Calculated properties

formula; system; theory; remark; result
a C dangling bond (backed by three C, a C on a Si site of the top layer) with P in place of the C near the interface of SiO2 on the polar faces of 4H-SiC (model 4); 1.1 Å into the 4H-SiC from interface 1, the Si face, (0001), of 4H-SiC against SiO2; HISS; "one site in one model; one charge is only metastable; the same calculation in HSE06 missed its lab check"; transition level above valence band of 4H-SiC (+2/+1) -0.01 eV
interstitial H near the interface of Al2O3 on 4H-SiC(0001); 5.2 Å into the 4H-SiC from interface 1, the Si face, (0001), of 4H-SiC against Al2O3, bonded to 1 C + 1 Si at charge +1, bonded to 4 Si at charge -1; r²SCAN; "one site in one model; the same calculation in HSE06 missed its lab check"; transition level above valence band of 4H-SiC (+1/-1) 1.38 eV